1. homogeneous gas reaction SiH2I2 + GeH2 → GeH2ISiH2I (bond insertion): PBE0-D3(BJ)//ωB97X-D3(BJ) reaction enthalpy at 298 K -197.4 kJ/mol
2. gas-phase reaction between Al(CH3)3 and NH2 yielding Al(CH2)(CH3)2 and NH3 by abstraction: r2SCAN-D4//ωB97X-D3(BJ) reaction enthalpy at 298 K -36.1 kJ/mol